* amorphous SiO2 on an amorphous InGaZnO4 substrate (structural model 2), Si atom (bonded to 3 O at 1.62 to 1.63 Å and 1 Si at 2.37 Å; 1.2 Å from the defect's centre; 5.2 Å into the amorphous SiO2 from the interface) at an O vacancy (charge 0; 5.7 Å into the amorphous SiO2 from the interface) in a stack: HSE06 ΔSCF (remark: atoms' shifts narrowly missed their lab check; one small model of the interface; the frozen core made Si's shifts 12% too large in test molecules) Si 2p core-level shift with respect to the mean binding energy in the interior of a-SiO2 without the defect -0.65 eV